Computed values

We ran PBEsol + Boltzmann transport with a constant relaxation time on Pd5CdAs [P4/mmm] (relaxed using the r2SCAN functional) (remark: the same calculation in r2SCAN missed its lab check on Hall coefficients for a constant mean free path; a component's sign depends on the scattering that is assumed) and found that its ordinary weak-field Hall coefficient at 295 K (negative if electron-like) (field along a) is 1.37 ×10⁻¹⁰ m³/C, its ordinary weak-field Hall coefficient at 295 K (negative if electron-like) (field along c) is -1.72 ×10⁻¹⁰ m³/C and its ordinary weak-field Hall coefficient at 295 K (negative if electron-like) (averaged over directions) is 0.337 ×10⁻¹⁰ m³/C.